We ran r2SCAN+SOC on a neutral Ir antisite on the Rh site in intermetallic BaRhIrSn2 [P4/nmm, tetragonal] (calculated in a cell of 30 atoms) and found that its DOS within ~0.4 eV of E_F is 0.621 states/eV per atom.

When a neutral B monovacancy in NiB (nickel monoboride) [Cmcm, orthorhombic] (calculated in a cell of 24 atoms) is calculated with LDA, the DOS within ~0.4 eV of E_F is 0.340 states/eV per atom.

When zirconium titanium niobium nitride (Zr2Ti3NbN6) [Pmm2, orthorhombic] is calculated with r²SCAN, the DOS within ~0.4 eV of E_F is 0.416 states/eV per atom.

When ZrMn6AlSn5 [P-6m2] is calculated with r²SCAN, the DOS within ~0.4 eV of E_F is 0.503 states/eV per atom, the spin polarisation of the electronic states near the Fermi level is -18.05 % and the maximum spin magnetic moment on a single atom is 2.633 μB.

When intermetallic Ni3AuInBi [P3m1, trigonal] is calculated with r²SCAN, the DOS within ~0.4 eV of E_F is 0.540 states/eV per atom.

We ran optB88-vdW on Hf6CN [P-31c, trigonal] and found that its DOS within ~0.4 eV of E_F is 0.708 states/eV per atom.

When substitutional Si in Pt (platinum) [Fm-3m, cubic] (1 out of 27) is calculated with r2SCAN+SOC, the DOS within ~0.4 eV of E_F is 1.186 states/eV per atom.

When intermetallic Ta10Nb [C2/m, monoclinic] is calculated with HSE06, the DOS within ~0.4 eV of E_F is 1.093 states/eV per atom.

We ran r²SCAN on a neutral Ga monovacancy (site 3 of 3) in intermetallic Sr2PtPd3Ga4 [P-4m2, tetragonal] (calculated in a cell of 30 atoms) and found that its DOS within ~0.4 eV of E_F is 0.438 states/eV per atom.

We ran r2SCAN+D3(BJ)-ATM on La substituting for Mo in A15 Mo3Sn [Pm-3n] (16.7% La) and found that its DOS within ~0.4 eV of E_F is 0.708 states/eV per atom.

We ran HSEsol on a Ti atom occupying a Ta lattice site in intermetallic TaRuNiCu [Pmmm, orthorhombic] (1 out of 8) and found that its DOS within ~0.4 eV of E_F is 0.168 states/eV per atom.

When TaSe2 (tantalum diselenide) [C2/m, monoclinic] is calculated with HSE12, the DOS within ~0.4 eV of E_F is 0.287 states/eV per atom.

We ran HSE06 on Sc2PAs [P4/mmm, tetragonal] and found that its DOS within ~0.4 eV of E_F is 0.075 states/eV per atom.

We ran GGA-PBEsol on iron silver fluoride (FeAg3F7) [Cm, monoclinic] and found that its DOS within ~0.4 eV of E_F is 0.339 states/eV per atom, its spin polarisation of the electronic states near the Fermi level is 45.18 % and its maximum spin magnetic moment on a single atom is 3.779 μB.

We ran GGA-PBEsol on a Ru atom occupying a Co lattice site (8-fold site) in intermetallic Sc3TaCo4 [P4/mmm, tetragonal] (1 out of 16) (remark: doubtful) and found that its DOS within ~0.4 eV of E_F is 0.723 states/eV per atom, its total spin magnetic moment of the cell is 5.019 μB and its maximum spin magnetic moment on a single atom is 0.567 μB.

When a neutral Sc antisite on the Ru site in intermetallic Sc3Ru2Ni [P4/mmm, tetragonal] (calculated in a cell of 24 atoms) is calculated with v2-sregTM (remark: doubtful), the DOS within ~0.4 eV of E_F is 0.501 states/eV per atom.

When Ba4SrB3N6 [Im-3m, cubic] is calculated with r²SCAN, the DOS within ~0.4 eV of E_F is 0.469 states/eV per atom.

When intermetallic Ti4Au4Al3In [Imm2, orthorhombic] is calculated with SG4 (remark: doubtful: the average over energy may be far from the value at the Fermi level itself, and can even change the other way), the DOS within ~0.4 eV of E_F is 0.853 states/eV per atom.

When a neutral Mo vacancy (next to 11 Al and 1 Ti) in TiMo2Al8 [Cm] (33-atom cell) is calculated with r²SCAN, the DOS within ~0.4 eV of E_F is 0.392 states/eV per atom.

When a neutral Cu-on-Ni antisite in NiCu2In [P4/mmm] (32-atom cell) is calculated with r²SCAN, the DOS within ~0.4 eV of E_F is 0.424 states/eV per atom.

When intermetallic Y3RhZn2 [P4/mmm, tetragonal] is calculated with GGA-PBEsol, the DOS within ~0.4 eV of E_F is 0.710 states/eV per atom.

When Si5C7 [Pmm2, orthorhombic] is calculated with r2SCAN+D3(BJ), the DOS within ~0.4 eV of E_F is 0.107 states/eV per atom.

When intermetallic Sc3Cu7Zn2 [C2/m, monoclinic] is calculated with r²SCAN, the DOS within ~0.4 eV of E_F is 0.612 states/eV per atom.

We ran HISS on magnesium yttrium germanide (Mg2YGe2) [I4/mmm, tetragonal] and found that its DOS within ~0.4 eV of E_F is 0.347 states/eV per atom.

We ran GGA-PBEsol on Sb substituting for Si (3-fold site) in La2CuSi2 [C2/m] (1 in 12) and found that its DOS within ~0.4 eV of E_F is 0.615 states/eV per atom.

We ran GGA-PBEsol on Ta3Ir2PdGaIn2 [Amm2, orthorhombic] and found that its DOS within ~0.4 eV of E_F is 0.492 states/eV per atom.

We ran r2SCAN+D3(BJ)-ATM on intermetallic V2MoAu [P4/mmm, tetragonal] and found that its DOS within ~0.4 eV of E_F is 1.035 states/eV per atom.

We ran rVV10 on a N atom occupying a S lattice site (site 1 of 4) in zirconium tungsten molybdenum sulfide (ZrWMo2S8) [P-6m2, hexagonal] (1 out of 24) (remark: doubtful: the cells may differ in a second way, such as a distortion that only some of them made, so their differences needn't come from the stated change) and found that its DOS within ~0.4 eV of E_F is 0.164 states/eV per atom.

We ran SCAN+rVV10 on platinum palladium arsenide (PtPd5As) [P4/mmm, tetragonal] and found that its DOS within ~0.4 eV of E_F is 0.782 states/eV per atom.

We ran optB88-vdW on As substituting for Te (site 2 of 4) in TaWS2Te2 [P3m1] (1 in 12) (remark: doubtful: the average over energy may be far from the value at the Fermi level itself, and can even change the other way) and found that its DOS within ~0.4 eV of E_F is 0.519 states/eV per atom.

When a neutral Zr antisite on the Pd site (site 2 of 5) in intermetallic ZrPd14In [P4/mmm, tetragonal] (calculated in a cell of 32 atoms) is calculated with LDA, the DOS within ~0.4 eV of E_F is 0.921 states/eV per atom.

We ran GGA-PBEsol on a neutral N monovacancy (site 1 of 5) in Hf8CN7 [P2/m, monoclinic] (calculated in a cell of 32 atoms) and found that its DOS within ~0.4 eV of E_F is 0.251 states/eV per atom.